Calculated properties

the second transition state in the aqueous cleavage of the Si-O bond of Si(OH)-O at a corner of the cage Si4O6, whose other corners bear H (a cluster model of SiO2) by water (helped by H3PO4), 3 further explicit waters, etchant at 1 mol/L, associative path; at this point: Si-O breaks and 2 H transfers by ωB97M-V/SMD//B3LYP-D4 => WBI of the Si–O bond to the leaving group 0.36, IAO partial charge of the central Si 1.88 e, IAO atomic charge on the departing O atom -0.91 e
second transition state in the aqueous cleavage of the Si-O bond of SiF3-OH by H2PO4⁻, 3 further explicit waters, etchant at 1 mol/L, associative path; at this point: H transfer by ωB97M-V/SMD//B3LYP-D4 => WBI of the Si–O bond to the leaving group 0.54, IAO partial charge of the central Si 2.03 e, IAO atomic charge on the departing O atom -0.83 e
the first transition state in the aqueous cleavage of the Si-O bond of Si(CH3)2-O in the ring Si(CH3)2O(SiH2O)3 (a cluster model of a low-k organosilicate) by HF, 3 further explicit waters, etchant at 1 mol/L, associative path; at this point: Si-F forms and 2 H transfers by ωB97M-V/SMD//B3LYP-D4 => WBI of the Si–O bond to the leaving group 0.63, IAO partial charge of the central Si 1.67 e, IAO atomic charge on the departing O atom -0.98 e, Si-F Wiberg bond order (forming bond) 0.31
the first transition state in the aqueous cleavage of the Si-O bond of Si(OH)F2-OSiH3 (a cluster model of SiO2) by water, 1 further explicit water, in pure water, associative path; at this point: Si-O forms by ωB97M-V/SMD//B3LYP-D4 => WBI of the Si–O bond to the leaving group 0.73, IAO partial charge of the central Si 2.02 e, IAO atomic charge on the departing O atom -1.02 e, Si-O Wiberg bond order (forming bond) 0.22
second transition state in the aqueous cleavage of the Si-O bond of Si(CH3)2(OH)-OSi(OH)3 (a cluster model of a low-k organosilicate) by OH⁻ with N(CH3)4⁺, 3 further explicit waters, etchant at 1 mol/L, its parts already together, associative path; at this point: Si-O breaks by ωB97M-V/SMD//B3LYP-D4 => WBI of the Si–O bond to the leaving group 0.18, IAO partial charge of the central Si 1.68 e, IAO atomic charge on the departing O atom -1.06 e